Simulation summary

rev-vdW-DF2//r²SCAN+rVV10 predicts that the reaction [C2H5O]* + MoO2Cl2 → Cl* + [C2H5O]MoO2Cl at a full inhibitor layer of ethanol (bound by EtOH + OH* → C2H5O* + H2O; 3.4 per nm²), less one molecule per cell, on Mo native oxide, modeled as a-MoO3 with 4.1 OH/nm² (lateral cell area: 1.46 nm²) (remark: not checked against measurements; from a constrained structure, not a true saddle; one patch of a glass that a learned potential made; the constraint may raise the top; the products lie above the transition state) has a transition-state energy (relative to the separated reactants) of -0.13 eV.
transition-state theory on r²SCAN+rVV10 gives the reaction CoCp2 → C10H9Co* + H* (by C-H scission; CoCp2 = bis(cyclopentadienyl)cobalt) at a full inhibitor layer of butanethiol (bound by BuSH → C4H9S* + ½ H2; 5.7 per nm²), less one molecule per cell, on bare Ru(0001) slab (lateral cell area 1.57 nm², under 10 Pa of gas) (remark: not checked against measurements; assumes that the H is carried off; the inhibitors move aside, over an unknown barrier; with estimated vibrations) a log10 of the net rate per site in s⁻¹, ignoring competing reactions (150 °C) of -3.9, a log10 of the net rate per site in s⁻¹, ignoring competing reactions (250 °C) of -3.3 and a log10 of the net rate per site in s⁻¹, ignoring competing reactions (350 °C) of -2.9.
optB88-vdW//r²SCAN+rVV10 predicts that the reaction O-H* + Hf(OiPr)4 → O-Hf(OiPr)3* + iPrOH (Hf(OiPr)4 = tetraisopropoxohafnium) at a full inhibitor layer of (dimethylamino)trimethylsilane (bound by SiMe3(NMe2) + H* → SiC3H9* + C2H7N; 2.5 per nm²), less one molecule per cell, on amorphous HfO2 film surface with an areal OH density of 6.7/nm² (lateral cell area: 1.19 nm²) (remark: not checked against measurements; one patch of a glass that a learned potential made) has a transition-state energy (relative to the separated reactants) of -1.39 eV, an activation barrier (from the adsorbed state) of 0.20 eV, a shift of the transition-state energy by the inhibitor (inhibited less uninhibited surface, each at its best site) of 1.20 eV, a reaction energy (from the separated reactants to the adsorbed products) of -1.58 eV and a reaction energy (from the separated reactants to the separated products) of -1.09 eV.
transition-state theory on optB88-vdW//r²SCAN+rVV10 predicts that the reaction Ru(tmm)(CO)3 → Ru(tmm)(CO)2* + CO* (Ru(tmm)(CO)3 = tricarbonyl(trimethylenemethane)ruthenium) at a full inhibitor layer of 1,2-ethanedithiol (bound by ethanedithiol → C2H5S2* + ½ H2; 3.4 per nm²), less one molecule per cell, on bare TiN(100) (1.78 nm² cell, gas at 10 Pa) (remark: not checked against measurements; from a constrained structure, not a true saddle; its electronic state is in doubt; the reference layer relaxed to a lower form; the top may be a constrained point on the way into the layer; with estimated vibrations) has a log10 of the rate constant of the reaction from the adsorbed state in s⁻¹ (250 °C) of 1.0.
transition-state theory on rev-vdW-DF2//r²SCAN+rVV10 gives the reaction Mo(PhEt)* + H2 → Mo(H2)* + PhEt (with the co-reactant's H-H bond parted) on AlN(0001), with NH2 on three in four of the top Al atoms and NH3 on the rest, carrying the product of Mo(PhEt)2 → Mo(PhEt)* + PhEt (lateral cell area 1.00 nm², under 10 Pa of gas) (remark: not checked against measurements; a lower path may exist; from a constrained structure, not a true saddle; its electronic state is in doubt; the polar slab has an unscreened field; the precursor's own reaction is doubtful; with estimated vibrations) a Arrhenius activation energy of the reaction from the adsorbed state (250 °C) of 1.38 eV, a log10 of the rate constant of the reaction from the adsorbed state in s⁻¹ (250 °C) of -1.7 and a log10 of the reaction probability per collision (250 °C) of -16.5.
transition-state theory on optB88-vdW//r²SCAN+rVV10 gives H2 adsorbed on a full inhibitor layer of thiophene (bound by thiophene → C4H3S* + ½ H2; 4.7 per nm²) on bare Cu(111) slab (lateral cell area 1.48 nm², under 10 Pa of gas) (remark: r2SCAN+rVV10 missed its lab check on layers' densities and losses) a log10 of the equilibrium fractional coverage by the intact molecule, ignoring reactions (250 °C) of -7.2.
optB88-vdW//r²SCAN+rVV10 gives the reaction Co(C5H5)* + H2 → CoH(C5H5)* + H* (with that H on an atom that held the fragment) on Cu2O(100) with 5.6 bridging OH per nm² (a model of copper's native oxide), carrying the product of O-H* + CoCp2 → O-Co(C5H5)* + CpH (lateral cell area: 1.43 nm²) (remark: not checked against measurements; the precursor's own reaction is doubtful) a reaction energy (from the separated reactants to the adsorbed products, with the surface annealed) of -0.75 eV.
transition-state theory on r²SCAN+rVV10 predicts that the reaction [C7H5O2]* + MoCl5 → Cl* + [C7H5O2]MoCl4* at a full inhibitor layer of benzoic acid (bound by PhCOOH + OH* → C7H5O2* + H2O; 4.5 per nm²) on amorphous Al2O3 film surface with an areal OH density of 7.2/nm² (lateral cell area 1.11 nm², under 10 Pa of gas) (remark: not checked against measurements; from a constrained structure, not a true saddle; one patch of a glass that a learned potential made; the slab has a lower form; with estimated vibrations) has a Arrhenius activation energy of the reaction from the adsorbed state (400 °C) of 3.90 eV, a log10 of the prefactor of the reaction from the adsorbed state in s⁻¹ (400 °C) of 10.3, a log10 of the rate constant of the reaction from the adsorbed state in s⁻¹ (400 °C) of -18.8 and a log10 of the reaction probability per collision (400 °C) of -32.5.
transition-state theory on HSE06-D3(BJ)//r²SCAN+rVV10 predicts that the reaction N-H* + Ru(EtCp)2 → N-Ru(EtCp)* + EtCpH (Ru(EtCp)2 = bis(ethylcyclopentadienyl)ruthenium) at a full inhibitor layer of phenol (bound by phenol → C6H5O* + H*; 1.7 per nm²) on amorphous Si3N4 with 4.3 NH2 and 4.3 NH per 100 Å² of surface (lateral cell area 1.16 nm², under 10 Pa of gas) (remark: not checked against measurements; its edge-sharing tetrahedra may be unusually reactive; one patch of a glass that a learned potential made; the slab has a lower form; with estimated vibrations) has a log10 of the net rate per site in s⁻¹, ignoring competing reactions (150 °C) of -22.2, a log10 of the net rate per site in s⁻¹, ignoring competing reactions (250 °C) of -18.2 and a log10 of the net rate per site in s⁻¹, ignoring competing reactions (350 °C) of -15.5.
ωB97M-V//r²SCAN+rVV10 predicts that dicarbonyl(cyclopentadienyl)(ethyl)ruthenium adsorbed on a full inhibitor layer of acetic acid (bound by AcOH + OH* → C2H3O2* + H2O; 3.4 per nm²), less one molecule per cell, on amorphous SiO2 film surface with an areal OH density of 4.1/nm² (lateral cell area: 1.45 nm²) (remark: not checked against measurements; one patch of a glass that a learned potential made; the slab has a lower form) has a molecular adsorption energy (negative if bound) of -0.80 eV.
transition-state theory on r²SCAN+rVV10 gives the reaction MoCl5 → MoCl4* + Cl* at a full inhibitor layer of 1,2-ethanedithiol (bound by ethanedithiol → C2H5S2* + ½ H2; 3.4 per nm²), less one molecule per cell, on bare W(110) slab (lateral cell area 1.48 nm², under 10 Pa of gas) (remark: not checked against measurements; an unconfirmed saddle; other bonds change too; the inhibitors move aside, over an unknown barrier; the product can fall back, so it assumes a further step that takes 1 s; with estimated vibrations) a log10 of the net rate per site in s⁻¹, ignoring competing reactions (250 °C) of 2.8, a log10 of the net rate per site in s⁻¹, ignoring competing reactions (400 °C) of 2.4 and a log10 of the net rate per site in s⁻¹, ignoring competing reactions (550 °C) of 2.1.
transition-state theory on r²SCAN+rVV10 gives the reaction MoCl5 → MoCl4* + Cl* at a full inhibitor layer of butanethiol (bound by BuSH + OH* → C4H9S* + H2O; 5.8 per nm²) on (0001) facet of hexagonal La2O3 bearing 10.0 hydroxyl (OH) groups per square nanometer (lateral cell area 1.20 nm², under 10 Pa of gas) (remark: not checked against measurements; a structure isn't fully relaxed; a surface atom is drawn up, over an unknown barrier; from a constrained structure, not a true saddle; the slab has a lower form; the surface has many forms, and lower ones may exist; with estimated vibrations) a log10 of the rate constant of the reaction from the adsorbed state in s⁻¹ (400 °C) of -16.2.